First-principles data

Ti on Si's site in diamond cubic Si [Fd-3m] (charge -1, spin 1/2, about D2d symmetry) was studied in r2SCAN on HSE06 geometries (remark: sensitive to the k-mesh), where its integrated spin density summed over all Si sites equals 0.41 electrons and its integrated spin density summed over all Ti sites equals 0.59 electrons.